tetragonal Sn(110) on a cubic PtAl(111) substrate, fit 4
functional: r2SCAN+rVV10
work of separation per unit area: 2.62 J m-2
d_min (film–substrate): 2.63 angstrom
contact potential Vc: -0.0823 eV

C49 ZrSi2(010) on a tetragonal BaZrN2(001) substrate
functional: r2SCAN+rVV10
remark: this method failed a lab check: work of separation
work of separation per unit area: 1.08 J m-2

Ca5Si3 contact on Si(111)
functional: r2SCAN with HSE06 band edges
n-SBH: 0.638 eV
p-SBH: 0.481 eV

C49 ZrSi2(010)/rhombohedral GeTe(11-20) Schottky contact
functional: r2SCAN+rVV10 with HSE06 band edges
remark: this method failed a lab check: a barrier's change between two metals on one substrate
n-SBH: 0.482 eV

P4/nmm SnO(001) on Fm-3m MgO(100)
functional: r2SCAN+rVV10 with HSE06 band edges
valence band offset ΔEv (positive if lower in the substrate): 1.91 eV
conduction band offset ΔEc (positive if lower in the substrate): -4.54 eV

I4/mmm Hf3Te2(001) on P-3m1 Ag2BaS2(0001)
functional: r2SCAN+rVV10
remark: this method failed a lab check: work of separation
work of separation per unit area: 0.547 J m-2

Pbcm CaNb2O4(100) on Fd-3m Ge(100)
functional: r2SCAN+rVV10 with HSE06 band edges
valence band offset ΔEv (positive if lower in the substrate): -0.444 eV
conduction band offset ΔEc (positive if lower in the substrate): 0.977 eV

trigonal CaCd2P2(0001) on a trigonal BaMg2Sb2(0001) substrate
functional: r2SCAN+rVV10
work of separation per unit area: 0.943 J m-2
d_min (film–substrate): 2.75 angstrom
interface dipole: -0.280 eV

Fm-3m YP(100) on F-43m ZnTe(100)
functional: r2SCAN+rVV10
remark: this method failed a lab check: work of separation
work of separation per unit area: 0.685 J m-2

bilayer with SnSe2 on top of PbI2
functional: r2SCAN+rVV10 with HSE06 band edges
remark: this method failed a lab check: barrier for holes
valence band offset ΔEv (positive if lower in the top layer): -0.323 eV

Im-3m V(110) on P63/mmc MoSe2(0001)
functional: r2SCAN+rVV10
d_min (film–substrate): 2.43 angstrom
interface dipole: 0.479 eV

monoclinic ZnAs2(010) on a trigonal MgO2H2(0001) substrate
functional: r2SCAN+rVV10
work of separation per unit area: 0.152 J m-2
d_min (film–substrate): 2.59 angstrom
interface dipole: 0.189 eV

a-SiO2/(Ba,B)Ox/a-HfO2 (Ba:B = 75:25 in the interlayer)
functional: DFT (r2SCAN)
remark: a learned potential made the glass
thickness increment Δt: 2.84 angstrom
formation energy per cation from the crystalline oxide: -1.31 eV

Fm-3m Al(111) on R-3c NdAlO3(10-11)
functional: r2SCAN+rVV10 with HSE06 band edges
remark: this method failed a lab check: a barrier's change between two metals on one substrate; 4f levels left out
n-SBH: 1.35 eV
p-SBH: 4.33 eV

M'-GdTaO4(001)/hexagonal MoSe2(0001)
functional: r2SCAN+rVV10 with HSE06 band edges
remark: 4f levels left out
valence band offset ΔEv (positive if lower in the substrate): -2.82 eV
conduction band offset ΔEc (positive if lower in the substrate): 1.38 eV

stannite Cu2CdSnTe4(101) on a tetragonal ZrO2(101) substrate
functional: r2SCAN+rVV10
work of separation per unit area: 0.661 J m-2
d_min (film–substrate): 1.97 angstrom
interface dipole: 0.940 eV

CsCl-type SmRh(100) on a tetragonal CaO2(001) substrate
functional: r2SCAN+rVV10
remark: this method failed a lab check: work of separation
work of separation per unit area: 8.55 J m-2

tetragonal Pb2ZrTiO6(100) [perovskite (110)]/orthorhombic Na2S5(110)
functional: r2SCAN+rVV10 with HSE06 band edges
valence band offset ΔEv (positive if lower in the substrate): -1.03 eV

junction between β-(Al0.375Ga0.625)2O3 and β-(Al0.75Ga0.25)2O3 on β-(Al0.375Ga0.625)2O3(010)
functional: a dielectric-dependent hybrid+SOC
remark: this method failed a lab check: barrier for holes
valence band offset ΔEv (positive if lower in the second layer): 0.157 eV

bilayer with SnS2 on top of ZrNBr
functional: r2SCAN+rVV10
areal binding energy: 12.8 meV/Å²
interlayer distance: 3.45 angstrom
interface dipole: 0.0399 eV

bilayer with Bi2Te2Se on top of In2Se3-oct
functional: HSE06 with r2SCAN's spin-orbit shift
calculated band gap Eg of the bottom layer: 1.50 eV

junction between Ge and SiGe (31.25% Ge) on Si0.03Ge0.97(001)
functional: HSE06+SOC
conduction band offset ΔEc (positive if lower in the first layer): -0.512 eV
valence band offset ΔEv (positive if lower in the second layer): 0.385 eV
calculated band gap Eg of the first layer: 0.715 eV
calculated band gap Eg of the second layer: 0.587 eV

bilayer with SnO on top of PbFI
functional: r2SCAN+rVV10 with HSE06 band edges
remark: this method failed a lab check: barrier for holes
valence band offset ΔEv (positive if lower in the top layer): -0.866 eV

α-Al(100) on an orthorhombic BaSiO3(001) substrate
functional: r2SCAN+rVV10
remark: this method failed a lab check: work of separation
work of separation per unit area: 0.906 J m-2

Fm-3m Au(100) on C2/c Y2SiO5(10-1)
functional: r2SCAN+rVV10
d_min (film–substrate): 2.28 angstrom
interface dipole: 0.263 eV

Cu3SiTe4 (I-42m, tetragonal)
functional: r2SCAN+rVV10
D_calc: 5.99 g/cm3
energy above the lowest-energy combination of other phases: -9 meV/atom
cohesive energy: 3.52 eV per atom
N(EF): 0.48 per eV per atom

I-43m Li3NbO4(100) on Fd-3m Si(100)
functional: r2SCAN+rVV10
d_min (film–substrate): 1.70 angstrom
interface dipole: -1.85 eV

Fm-3m Al(100) on Ibam SiS2(010)
functional: r2SCAN+rVV10
d_min (film–substrate): 3.36 angstrom
interface dipole: 0.195 eV

orthorhombic Si2CN4(100) on a cubic PbTe(100) substrate, fit 2
functional: r2SCAN+rVV10
work of separation per unit area: 0.674 J m-2
d_min (film–substrate): 2.34 angstrom
interface dipole: 0.494 eV

junction between Ge and CdS on Ge0.90625Sn0.09375(110)
functional: HSE06+SOC
remark: this method failed a lab check: barrier for electrons
conduction band offset ΔEc (positive if lower in the first layer): -0.251 eV
experimental value: the interface of Ge with CdS: conduction band offset 0 eV (in size, amorphous Ge on cleaved CdS, photoemission)

hexagonal Sr(10-11) on a cubic CsPbBr3(100) substrate
functional: r2SCAN+rVV10
d_min (film–substrate): 3.00 angstrom

junction between GaAs and AlAs on In0.6875Al0.3125P(110)
functional: HSE06+SOC
conduction band offset ΔEc (positive if lower in the first layer): 0.375 eV
valence band offset ΔEv (positive if lower in the second layer): 0.579 eV
calculated band gap Eg of the first layer: 0.973 eV
calculated band gap Eg of the second layer: 1.93 eV
experimental value: the interface of AlAs with GaAs: valence band offset 0.55 eV (GaAs's edge is the higher, at Γ point); the interface of GaAs with AlAs: conduction band offset 0.29 eV (AlAs's edge is the higher, 300 K)